Relaxed structures from a DFT study of N on O's site next to interstitial H in GeO2 (P3121)

They can include metastable forms, forms that only their symmetry keeps from distorting, and reference structures, such as a clean host or a free molecule. Many lattices were held, and may come from another functional. Learned potentials proposed many of the starting structures, and made any amorphous part.

A supercell with the defect (24 Ge, 1 H, 1 N and 47 O atoms, charge +1, net moment 1 μB), relaxed in r2SCAN:
73
Lattice="0 -8.6383 -5.6746 0 8.6383 -5.6746 9.9746 0 5.6746" pbc="T T T"
Ge 2.246 -0.031 -9.479
O 1.175 -1.292 -8.948
O 0.737 -3.919 -8.064
O 3.313 0.339 -8.118
Ge 1.351 -2.365 -7.566
Ge 3.851 1.828 -7.429
O 3.019 -2.578 -7.088
O 0.544 1.723 -7.06
O 5.531 1.726 -7.05
O 0.547 -1.69 -6.164
O 5.526 -1.677 -6.2
O 0.541 6.874 -6.184
O 2.998 2.563 -6.105
Ge 1.368 -6.277 -5.698
Ge 3.86 -1.876 -5.727
Ge 1.315 2.36 -5.622
Ge 6.381 2.391 -5.649
O 0.76 -4.722 -5.185
O 8.264 -0.387 -5.174
O 3.226 -0.335 -5.199
O 0.727 3.93 -5.162
O 5.717 3.928 -5.167
O 8.67 -3.003 -4.284
O 3.727 -2.932 -4.322
O 6.211 1.309 -4.288
O 3.7 5.634 -4.286
O 1.326 -7.24 -4.223
O 1.166 1.298 -4.246
Ge 4.821 -4.183 -3.831
Ge 2.243 0.003 -3.777
Ge 7.256 0 -3.793
Ge 4.731 4.323 -3.767
O 1.234 -1.331 -3.284
O 6.224 -1.316 -3.285
O 3.697 3.01 -3.26
O 8.7 3.014 -3.273
N 3.592 -5.427 -3.06
H 2.62 -5.071 -3.069
O 0.876 -3.972 -2.482
O 5.783 -3.901 -2.411
O 3.247 0.392 -2.397
O 8.245 0.393 -2.4
O 5.732 4.715 -2.386
Ge 8.845 -6.7 -1.889
Ge 1.391 -2.391 -1.901
Ge 6.394 -2.336 -1.873
Ge 3.876 1.939 -1.887
Ge 8.858 1.943 -1.894
Ge 6.367 6.268 -1.905
O 3.048 -2.653 -1.403
O 8.037 -2.599 -1.364
O 0.52 1.655 -1.371
O 5.532 1.694 -1.394
O 8.017 6.019 -1.391
O 8.024 -6.009 -0.501
O 5.523 -1.698 -0.5
O 3.043 2.589 -0.476
O 8.026 2.603 -0.497
Ge 3.869 -1.967 -0.01
Ge 8.869 -1.919 0.022
Ge 6.374 2.347 -0.009
Ge 8.852 6.685 -0.003
O 3.206 -0.42 0.466
O 8.228 -0.37 0.511
O 5.715 3.901 0.475
O 8.718 -2.982 1.411
O 6.181 1.327 1.401
Ge 9.729 -4.321 1.872
Ge 7.223 0.006 1.897
Ge 9.706 4.329 1.904
O 6.199 -1.322 2.377
O 8.693 2.998 2.401
O 8.2 0.394 3.297

A supercell with the defect (24 Ge, 1 H, 1 N and 47 O atoms, charge +1, net moment 1 μB), relaxed in HSE06:
73
Lattice="0 -8.6383 -5.6746 0 8.6383 -5.6746 9.9746 0 5.6746" pbc="T T T"
Ge 2.251 -0.03 -9.483
O 1.198 -1.281 -8.932
O 0.738 -3.894 -8.08
O 3.311 0.374 -8.143
Ge 1.347 -2.357 -7.566
Ge 3.842 1.834 -7.421
O 2.998 -2.568 -7.071
O 0.519 1.73 -7.044
O 5.508 1.74 -7.036
O 0.525 -1.7 -6.181
O 5.503 -1.687 -6.216
O 0.517 6.848 -6.208
O 2.972 2.537 -6.11
Ge 1.358 -6.292 -5.705
Ge 3.854 -1.884 -5.726
Ge 1.305 2.342 -5.618
Ge 6.378 2.376 -5.648
O 0.755 -4.753 -5.179
O 3.223 -0.361 -5.185
O 8.269 -0.42 -5.16
O 0.728 3.899 -5.141
O 5.724 3.898 -5.146
O 8.688 -3.023 -4.303
O 3.749 -2.947 -4.337
O 1.171 1.273 -4.262
O 6.231 1.283 -4.309
O 3.718 5.613 -4.306
O 1.331 -7.262 -4.249
Ge 4.834 -4.182 -3.832
Ge 2.245 -0.003 -3.778
Ge 7.269 -0.009 -3.795
Ge 4.738 4.316 -3.769
O 1.253 -1.33 -3.271
O 6.249 -1.313 -3.268
O 8.717 3.028 -3.254
O 3.715 3.015 -3.249
H 2.628 -5.039 -3.051
N 3.596 -5.404 -3.039
O 0.891 -3.962 -2.509
O 5.782 -3.883 -2.424
O 3.243 0.409 -2.416
O 8.247 0.414 -2.418
O 5.724 4.734 -2.399
Ge 8.837 -6.7 -1.89
Ge 1.389 -2.396 -1.906
Ge 6.391 -2.336 -1.87
Ge 3.866 1.941 -1.892
Ge 8.85 1.949 -1.893
Ge 6.355 6.271 -1.906
O 3.028 -2.652 -1.387
O 0.497 1.657 -1.362
O 5.506 1.698 -1.382
O 7.989 6.024 -1.378
O 8.016 -2.596 -1.343
O 8.004 -6.029 -0.514
O 5.5 -1.713 -0.518
O 3.017 2.573 -0.499
O 7.997 2.588 -0.514
Ge 3.863 -1.979 -0.011
Ge 8.865 -1.929 0.024
Ge 6.362 2.33 -0.013
Ge 8.846 6.667 -0.008
O 3.205 -0.448 0.481
O 8.225 -0.399 0.527
O 5.707 3.866 0.493
O 8.744 -2.997 1.398
O 6.191 1.304 1.381
Ge 9.74 -4.329 1.867
Ge 7.224 -0.001 1.895
Ge 9.715 4.326 1.906
O 6.211 -1.316 2.391
O 8.71 3.01 2.422
O 8.193 0.413 3.278

A supercell with the defect (24 Ge, 1 H, 1 N and 47 O atoms, charge +1, net moment 1 μB), relaxed in PBEsol:
73
Lattice="0 -8.6383 -5.6746 0 8.6383 -5.6746 9.9746 0 5.6746" pbc="T T T"
Ge 2.259 -0.023 -9.469
O 1.17 -1.285 -8.957
O 0.751 -3.922 -8.059
O 3.32 0.331 -8.096
Ge 1.355 -2.356 -7.567
Ge 3.849 1.856 -7.457
O 3.031 -2.573 -7.099
O 0.549 1.718 -7.066
O 0.552 -1.683 -6.157
O 5.536 -1.667 -6.187
O 0.549 6.861 -6.178
O 3.008 2.566 -6.093
Ge 1.376 -6.275 -5.701
Ge 3.862 -1.872 -5.724
Ge 6.378 2.389 -5.656
Ge 1.314 2.36 -5.622
O 0.748 -4.715 -5.215
O 8.275 -0.383 -5.181
O 3.228 -0.322 -5.205
O 0.728 3.94 -5.175
O 5.728 3.941 -5.178
O 8.665 -3.001 -4.27
O 3.71 -2.924 -4.313
O 6.202 1.307 -4.288
O 3.69 5.636 -4.284
O 1.338 -7.219 -4.204
O 1.164 1.308 -4.232
Ge 4.785 -4.203 -3.823
Ge 2.247 0.006 -3.775
Ge 7.262 0 -3.796
Ge 4.737 4.326 -3.775
O 1.219 -1.325 -3.29
O 6.218 -1.318 -3.294
O 3.695 3.002 -3.283
O 8.694 3.018 -3.274
N 3.558 -5.419 -3.06
H 2.593 -5.007 -2.991
O 0.917 -3.988 -2.5
O 5.784 -3.913 -2.413
O 3.252 0.384 -2.385
O 8.245 0.389 -2.391
O 5.725 4.707 -2.375
Ge 8.85 -6.705 -1.884
Ge 1.396 -2.39 -1.908
Ge 6.391 -2.339 -1.876
Ge 3.883 1.943 -1.895
Ge 8.854 1.948 -1.887
Ge 6.363 6.269 -1.902
O 5.535 -6.905 -1.396
O 3.062 -2.644 -1.417
O 8.042 -2.609 -1.372
O 0.531 1.631 -1.37
O 5.544 1.693 -1.405
O 8.02 6.007 -1.398
O 8.034 -6.009 -0.489
O 5.533 -1.693 -0.492
O 3.053 2.609 -0.483
O 8.029 2.612 -0.481
Ge 3.871 -1.961 -0.009
Ge 8.867 -1.921 0.024
Ge 6.368 2.351 -0.003
Ge 8.851 6.676 -0.004
O 3.211 -0.405 0.461
O 8.228 -0.363 0.503
O 5.705 3.909 0.476
O 8.721 -2.977 1.426
O 6.168 1.326 1.409
Ge 9.738 -4.326 1.865
Ge 7.221 0.005 1.897
Ge 9.714 4.33 1.906
O 6.192 -1.33 2.367
O 8.698 2.992 2.399
O 8.2 0.383 3.306

A supercell with the defect (24 Ge, 1 H, 1 N and 47 O atoms, charge +1, net moment 1 μB), relaxed in RPBE:
73
Lattice="0 -8.6383 -5.6746 0 8.6383 -5.6746 9.9746 0 5.6746" pbc="T T T"
Ge 2.238 -0.024 -9.471
O 1.139 -1.297 -8.964
O 3.32 0.294 -8.084
O 0.754 -3.952 -8.044
Ge 1.361 -2.368 -7.561
Ge 3.869 1.823 -7.447
O 3.05 -2.602 -7.1
O 0.579 1.7 -7.076
O 5.56 -1.649 -6.175
O 0.571 6.916 -6.159
O 0.574 -1.658 -6.142
O 3.038 2.604 -6.1
Ge 1.379 -6.252 -5.694
Ge 3.871 -1.862 -5.721
Ge 1.33 2.384 -5.627
Ge 6.392 2.408 -5.649
O 0.767 -4.672 -5.205
O 3.242 -0.293 -5.21
O 8.273 -0.342 -5.189
O 0.744 3.98 -5.185
O 5.726 3.973 -5.194
O 8.638 -2.985 -4.263
O 3.692 -2.92 -4.299
O 6.177 1.332 -4.264
O 3.658 5.649 -4.271
O 1.3 -7.213 -4.193
O 1.148 1.329 -4.226
Ge 4.802 -4.194 -3.832
Ge 2.238 0.014 -3.772
Ge 7.245 0.007 -3.788
Ge 4.721 4.331 -3.774
O 1.191 -1.324 -3.3
O 6.183 -1.318 -3.3
O 3.663 3.003 -3.279
O 8.665 3.005 -3.293
N 3.579 -5.46 -3.094
H 2.614 -5.081 -3.057
O 0.871 -3.993 -2.457
O 5.797 -3.941 -2.4
O 3.261 0.362 -2.371
O 8.255 0.36 -2.376
O 5.743 4.683 -2.372
Ge 8.858 -6.705 -1.886
Ge 1.393 -2.385 -1.899
Ge 6.398 -2.345 -1.874
Ge 3.891 1.937 -1.884
Ge 8.869 1.938 -1.891
Ge 6.374 6.263 -1.903
O 5.567 -6.94 -1.395
O 3.075 -2.655 -1.425
O 8.066 -2.617 -1.387
O 0.556 1.631 -1.381
O 5.569 1.676 -1.41
O 8.049 5.999 -1.411
O 8.058 -5.974 -0.481
O 5.554 -1.67 -0.477
O 3.079 2.63 -0.453
O 8.062 2.638 -0.475
Ge 3.875 -1.946 -0.008
Ge 8.871 -1.9 0.023
Ge 6.386 2.371 -0.005
Ge 8.859 6.703 -0.001
O 3.222 -0.369 0.455
O 8.232 -0.324 0.494
O 5.738 3.957 0.451
O 8.673 -2.966 1.427
O 6.144 1.352 1.424
Ge 9.712 -4.313 1.872
Ge 7.208 0.016 1.901
Ge 9.703 4.337 1.904
O 6.16 -1.324 2.362
O 8.668 2.99 2.382
O 8.213 0.363 3.316
